Task: estimate the rev-vdW-DF2 result for SiClF2 adsorbed on Si-terminated NiSi2(111) (remark: this method missed its lab check).
Answer: E_form using HF, SiH4, HCl and H2 gases as references -4.01 eV

Q: What does r2SCAN molecular dynamics give for the recoil ejection of Al from the surface of bare RuAl(110) surface (kick along the outward normal to the Al atom, which has 6 Al-Ru and 4 Al-Al bonds to the surface and lies 0.01 Å below the highest atom, 1.00 nm² cell at 0 K, one trajectory after a recoil of 7.821 eV)?
A: The normal kinetic energy of the Al atom at 7.29 fs is 7.29 eV, the normal kinetic energy of the Al atom at 15 fs is 6.22 eV, the normal kinetic energy of the Al atom at 22 fs is 5.10 eV, the normal kinetic energy of the Al atom at 31.51 fs is 3.80 eV, the normal kinetic energy of the Al atom at 42.53 fs is 2.84 eV and the normal kinetic energy of the Al atom at 52.99 fs is 2.25 eV.

Q: What does r2SCAN+rVV10//rev-vdW-DF2 give for EtCpH adsorbed on Co/Si-terminated CoSi2(110) (EtCpH: 1-ethylcyclopentadiene) (remark: the same calculation in rev-vdW-DF2 missed its lab check on binding energies)?
A: The harmonic Gibbs free energy of adsorption at 10 Pa and 200 °C is -0.39 eV, the harmonic Gibbs free energy of adsorption at 10 Pa and 300 °C is -0.06 eV and the harmonic Gibbs free energy of adsorption at 10 Pa and 400 °C is 0.26 eV.

Task: estimate the ωB97M-V/C-PCM//B3LYP-D4 with no outer waters result for the aqueous equilibrium [PbCl2(H2O)] + Cl⁻ ⇌ [PbCl3]⁻ + H2O (remark: the same calculation in ωB97M-V/SMD missed its lab check).
Answer: log₁₀ K_bind (25 °C) 6.9

Q: What does r2SCAN meta-GGA give for V_Ru at the peak of the γ-line for 1/3[-12-10] shear on the (10-10) plane in Ru (No. 194)?
A: The relaxation volume far from the fault is -4.1 Å³.

Q: What does PBE0-D3(BJ)//ωB97X-D3(BJ) give for the gas-phase DI channel e⁻ + SnClI → 2e⁻ + SnI⁺ + Cl (remark: not checked against measurements)?
A: The thermodynamic threshold energy at 0 K is 10.83 eV.

Task: estimate the DFT (PBEsol) result for the band of the bend of OH bonded to Si (mixed with the Si-O stretch of OH bonded to Si; motion of the slab's own bonds; the 4th highest in wavenumber of 4 such; one mode per cell) at the reacting site before the step O-H* + Hf(NEtMe)4 → O-Hf(NEtMe)3* + HNEtMe on a-SiO2 surface at a coverage of 4.1 OH/nm² (in-plane cell area of 1.5 nm²) (remark: such values missed their lab check in r2SCAN+rVV10; one small patch, and a learned potential made the glass; less sure, as it couples to atoms that were held).
Answer: harmonic wavenumber 814 cm^-1

Q: What does r2SCAN meta-GGA give for a Ru vacancy in a stack of amorphous SiO2 between Ru(0001) electrodes with 1.1 more O per nm² (4.2 Å inside the electrode from interface 1, at a site bonded to 12 Ru, 10.5×10¹³ per cm²) (remark: one site in one model)?
A: The shortest distance between Ru atoms across the vacancy is 2.63 Å.

Task: estimate the PBEsol ΔSCF on r2SCAN+rVV10 geometries result for a surface Ga atom (bonded to 3 O, and to O of the adsorbate; 0.1 Å below the adsorbate-free surface's top heavy atom) beside reacted hexafluoroacetylacetone (enol) (split into C5HF6O2 (on Ga and O) and H (on O)) on bare β-Ga2O3 (010) surface (surface coverage 0.73 nm⁻²) (remark: its lab check passed, but had no case like this; the surface is metastable, as it has a lower form; other products may be lower).
Answer: binding energy offset of the gallium 2p3/2 photoemission peak from the substrate's own peak 0.35 eV

Task: estimate the r2SCAN meta-GGA result for tetragonal (P42/nmc) ZrO2 with N on 3.12% of the anion sites and F on 3.12% of the anion sites (supercell of Zr32O60N2F2, σij = 0 for all components) (remark: the same calculation in r2SCAN+rVV10 missed its lab check).
Answer: mean static k value at fixed strain 62.7, lowest principal static κ at fixed strain 19.1, second-largest principal static permittivity at constant strain 76.9 and largest principal static dielectric constant at fixed strain 92.1

Task: estimate the scalar-relativistic r2SCAN result for an isolated Xe⁰–Tl⁰ atom pair (lowest-energy state found, ratio of the interatomic potential to the unscreened nuclear repulsion) (remark: not checked against measurements).
Answer: Coulomb screening function at an internuclear distance of 0.4 Å 0.0586, Coulomb screening function at an internuclear distance of 0.45 Å 0.0463, Coulomb screening function at an internuclear distance of 0.5 Å 0.0375, Coulomb screening function at an internuclear distance of 0.6 Å 0.0253, Coulomb screening function at an internuclear distance of 0.7 Å 0.0172 and Coulomb screening function at an internuclear distance of 0.8 Å 0.0120

Task: estimate the r2SCAN+rVV10 result for the band of the bend of OH bonded to two Al (the lower in wavenumber of 2 such; one mode per cell) at the reacting site before the step O-H* + SiH3(NSi2H6) → O-SiH3* + disilazane on hydroxylated α-Al2O3(0001), with 15.3 bridging OH per nm² (1.4 nm² cell) (remark: such values missed their lab check in r2SCAN+rVV10; less sure, as it couples to atoms that were held).
Answer: harmonic wavenumber 778 cm^-1 and harmonic frequency of the deuterated isotopologue (D replacing H) 618 cm^-1

Task: estimate the r2SCAN-D4//ωB97X-D3(BJ) result for the gas-phase dissociation MoCl(OMe) → Mo(OMe) + Cl (remark: not checked against measurements).
Answer: ΔE_diss(0 K) 4.31 eV

Task: estimate the DD-r2SCAN result for the oxygen–phosphorus complex (O(i)–P(Ge)) in zinc-blende SiGe (atomically ordered alloy, global-minimum geometry for each charge state q) (remark: not checked against measurements).
Answer: relaxation volume in charge state +1 with the Fermi level at the valence band maximum 7.3 Å³, relaxation volume ΔV_rel of the +1 charge state, Fermi energy at the conduction band edge 4.6 Å³, lower bound over defect orientations of the formation energy change per unit tensile biaxial strain in the (001) plane, charge +1, Fermi level at VBM -58 meV/%, maximum dE_f/dε over defect orientations for biaxial tensile strain in the (001) plane, q = +1, EF at the VBM -47 meV/%, dE_f/dε for uniaxial stress ∥ [110] (ε > 0 in tension, q = +1, EF = E_VBM, min. over orientations) -76 meV/% and maximum strain derivative of the defect formation energy over orientations, uniaxial tension along [110], charge state +1, Fermi level at the VBM 21 meV/%

Task: estimate the ωB97M-V//ωB97X-D3(BJ) result for the capture of a free electron by vapor-phase ZrCl4(C2H4) with dissociation to ZrCl4⁻ + C2H4 (remark: not checked against measurements).
Answer: thermodynamic threshold energy at 0 K -1.47 eV

Task: estimate the r2SCAN+rVV10 result for the aluminum interstitial (Al(i)) in ZnTe (No. 216) (remark: the spin is unsure; a lower state may be missing; the guest may have taken a host atom's site; this charge state isn't settled).
Answer: local magnetic moment on the Al atom in charge state +2, within its PAW sphere 0.01 μ_B

Q: What does r2SCAN+rVV10 give for the reaction Ga* + F* + Zn(C2H5)2(g) → Ga(C2H5)* + ZnF(C2H5)(g) at a top Ga atom (originally bonded to 5 F) on fivefold site of GaF3(01-12) (surface area of 2.01 nm² per cell) (remark: not checked against measurements; a state may be metastable)?
A: The reaction energy of the ligand's uptake is 0.09 eV.

Task: estimate the LAK on r2SCAN geometries result for an O atom (bonded to 1 Ga and 2 Zn at 1.81 to 1.95 Å) in amorphous InGaZnO4 of low density (5.24 g/cm³) (defect-free, quenched sample 5) (remark: such values missed their lab check; a learned potential made the glass; the sign means little, as η is near 1).
Answer: ¹⁷O quadrupolar coupling constant C_Q 3.85 MHz

Q: What does HSE06 on r2SCAN geometries give for an O atom (bonded to 1 In, 1 Ga and 2 Zn; 2.97 Å from the defect) at interstitial H (charge +1; as a hydroxyl; nearest metals Zn at 2.3 Å, Zn at 2.6 Å, In at 2.6 Å, In at 2.6 Å and Ga at 2.8 Å) in amorphous mixed oxide of indium, gallium and zinc in the atomic proportions 5:1:3 (remark: such values missed their lab check; a learned potential made the glass)?
A: The ¹⁷O quadrupolar coupling constant C_Q is -1.87 MHz.

Task: estimate the PW6B95-D3(BJ)//ωB97X-D3(BJ) result for the gas-phase protolysis CoCp2 + HCOOH → Co(HCOO)Cp + CpH (remark: the same calculation in ωB97M-V missed its lab check on transition metals' reaction enthalpies).
Answer: heat of reaction ΔH at 298 K 22.9 kJ mol⁻¹

Task: estimate the r2SCAN meta-GGA result for interstitial H at the (211) twin boundary in C11b WSi2 (one solute atom per 0.85 nm²) (remark: not checked against measurements).
Answer: free-surface minus interface segregation energy per solute atom (Rice-Wang, negative = embrittling), with the most stable site on either fracture surface -1.27 eV, change in the Griffith work of interfacial separation due to the solute (most stable site on either fracture surface) -0.24 J/m^2 and free surface segregation energy E_seg (bulk WSi2 interstitial reference, solute in its lowest-energy site on either fracture surface, exothermic negative) -2.08 eV

Q: What does PBEsol on r2SCAN+rVV10 geometries give for an orthorhombic (Pca2_1) Hf0.5Zr0.5O2(001) ferroelectric capacitor with Mo(110) electrodes at zero bias (8 cation planes thick, ordered alloy, bcc Mo strained to fit the film, abrupt single-domain model, polarization counted from cubic fluorite, with 1/2 O removed and 1/2 N added for each outermost cation at its top interface, polarized away from the top interface) (remark: not checked against measurements)?
A: The normal component of the electric field within the film (negative if directed against the polarisation) is -0.5 MV/cm.

Q: What does r2SCAN+rVV10 give for the reaction Hf(OiPr)4 → Hf(OiPr)3* + OiPr* (Hf(OiPr)4 = tetraisopropoxohafnium) on bare W(110) (1.48 nm² cell)?
A: The Hf–O separation at the saddle point for the bond that breaks is 3.37 Å and the TS imaginary frequency (lower bound) is 111 cm^-1.

Task: estimate the HSE06 hybrid DFT result for an oxygen vacancy (V(O)) in hexagonal La2O3 (O site type: 6 × La at mean 2.73 Å, spin polarization 1 μB at q = +1 and 0 μB at q = 0) (remark: such barriers missed their lab check, and real ones can be far lower).
Answer: height of the crossing point above the initial-state minimum in the configuration coordinate diagram, electron capture at q = +1 0.09 eV and Marcus barrier for electron capture in charge state +1 0.08 eV

Q: What does HISS give for V_O–H complex near the a-Al2O3/a-InGaZn4O7 interface (within non-crystalline Al2O3, 0.4 Å from interface no. 2) (remark: one site in one model; a nearby site is lower; a lower state of another sort isn't counted; includes a wider rearrangement of the stack; an unsure charge correction; a lower structure may be missing; the passivant doesn't stay bonded at the defect; not checked against measurements)?
A: The binding energy of H relative to a free H atom (positive if bound), Fermi level at the VBM of amorphous InGaZn4O7 is 7.06 eV, the energy gain on capture of a free H atom (positive if bound), Fermi level at the centre of the a-InGaZn4O7 gap is 5.36 eV and the dissociation energy for release of a free H atom, EF = E_CBM of a-InGaZn4O7 is 3.66 eV.

Task: estimate the ωB97M-V//ωB97X-D3(BJ) result for gaseous SiMe(NC4H8) (name: methyl(pyrrolidino)silicon) (remark: more diffuse functions might bind the anion more; the ion is at best metastable).
Answer: Si 3p character of the excess-electron orbital in the relaxed anion 81 %, N 2p character of the excess-electron orbital in the relaxed anion 6 %, H 1s character of the excess-electron orbital in the relaxed anion 5 %, proportion of the additional electron's orbital in the relaxed negative ion not described by the free atoms' occupied shells 8 % and root-mean-square orbital radius r_rms of the excess electron (relaxed anion) 2.5 Å

Task: estimate the r2SCAN meta-GGA result for an O atom (bonded to 1 In, 1 Ga and 1 Zn; 3.19 Å from the defect) at an O vacancy (charge 0; the missing O was bonded to 2 Ga and 1 Zn; nearest metals Ga at 1.5 Å, Ga at 1.8 Å, Zn at 2.7 Å, Ga at 3.4 Å and Zn at 3.5 Å) in amorphous mixed oxide of indium, gallium and zinc in the atomic proportions 1:3:2 (remark: such values missed their lab check; a learned potential made the glass).
Answer: ¹⁷O quadrupolar coupling constant C_Q 3.98 MHz and quadrupolar asymmetry parameter ηQ 0.52

Task: estimate the transition-state theory on rev-vdW-DF2//r2SCAN+rVV10 result for the reaction [C8H20NSi]* + Hf(NMe2)4 → NMe2* + [C8H20NSi]Hf(NMe2)3* (Hf(NMe2)4 = tetrakis(dimethylamido)hafnium) at a full inhibitor layer of butyl(dimethylamino)dimethylsilane (bound by SiMe2(nBu)(NMe2) → SiC8H20N* + ½ H2; 1.3 per nm²) on bare (111) face of copper (1.48 nm² slab cell, gas phase at 10 Pa) (remark: not checked against measurements; from a constrained structure, not a true saddle; the product can fall back, so it assumes a further step that takes 1 s; with estimated vibrations).
Answer: common logarithm of the net per-site reaction rate in s⁻¹ at 150 °C, competition from other reactions ignored -24.3, common logarithm of the net per-site reaction rate in s⁻¹ at 250 °C, competition from other reactions ignored -23.1 and common logarithm of the net per-site reaction rate in s⁻¹ at 350 °C, competition from other reactions ignored -22.3

Q: What does r2SCAN-D4//ωB97X-D3(BJ) give for the gas-phase dissociative electron attachment e⁻ + MgEtCl → MgEt + Cl⁻ (remark: not checked against measurements)?
A: The thermodynamic threshold energy at 0 K is 1.23 eV.

Q: What does HSE06 hybrid DFT give for the tetragonal (P42/nmc) phase of HfO2 doped with Mn on 9.38% of cation sites, with 4.69% of the O sites vacant for charge compensation (stress-free, Hf29Mn3O61 SQS supercell, one configuration) (remark: not checked against measurements; the tetragonal cell is distorted, and is tetragonal only on average)?
A: The calculated VBM–CBM gap (counting any defect levels) is 4.20 eV.

Task: estimate the transition-state theory on optB88-vdW//r2SCAN+rVV10 result for tricarbonyl(trimethylenemethane)ruthenium adsorbed on bare (010) surface plane of NiSi (Pnma indexing, shortest cell edge along b) (1.13 nm² slab cell, gas phase at 10 Pa) (remark: not checked against measurements; a lower, reacted state exists; the adsorbed molecule has a nearly broken bond; the slab has a lower form).
Answer: lg θeq for molecular adsorption at 250 °C, with no reactions considered -0.6

Q: What does r2SCAN+rVV10 give for the reaction OH* + Hacac → acac* + H2O (Hacac = acetylacetone (enol)) on wurtzite CoO(0001) with 5.7 bridging OH per nm² (a model of cobalt's native oxide) (1.40 nm² cell) (remark: this method missed its lab check on barriers)?
A: The activation barrier from the adsorbed state is 0.10 eV and the ΔE‡ relative to the separated reactants is -0.79 eV.